Simulation summary

1. orthorhombic Hf2ZrN [Pnna]: DFT-r2SCAN average interband dielectric loss factor ε″ over the 800–2500 nm band 33
2. Sc4AsPS2 [P2/m]: DFT-r2SCAN (remark: metallic, and in good metals electrons carry most of the heat) B/G 1.45, longitudinal sound velocity v_L 6.98 km/s, transverse sound velocity 4.18 km/s, average sound velocity 4.62 km/s, Θ_D 518 K, minimum lattice thermal conductivity 1.2 W/mK
3. monoclinic RbNbI6 [C2/c]: r2SCAN+rVV10 E_f -0.8 eV atom⁻¹
4. Hf4Ta2Zn3C3 [C2/c]: DFT-r2SCAN mean Bader basin volume V_Bader of Hf 13.9 Å3, mean Bader basin volume V_Bader of Ta 14.5 Å3, mean Bader basin volume V_Bader of Zn 20.9 Å3, mean Bader basin volume V_Bader of C 12.8 Å3
5. orthorhombic PrIr2B2 [Fddd]: DFT-r2SCAN mean Bader basin volume V_Bader of Pr 19.1 Å3, mean Bader basin volume V_Bader of Ir 19.7 Å3, mean Bader basin volume V_Bader of B 8.6 Å3
6. hexagonal Hf6MoSb2 [P-62m]: DFT-r2SCAN bulk elastic modulus 124 GPa
7. LiNbO2F2 [P21/c]: DFT-r2SCAN d_NN(Nb–O) 1.81 Å, d_NN(Li–F) 1.92 Å, d_NN(Nb–F) 2.00 Å
8. Pd4SbP [Cmc21], 121Sb Mössbauer spectrum: DFT-r2SCAN Sb isomer shift δ (vs. InSb) 0.40 mm/s, antimony nuclear quadrupole coupling e²Qq 3.20 mm/s, EFG V_zz (Sb) -7.30 ×10²¹ V/m², EFG asymmetry parameter η at the Sb site 0.03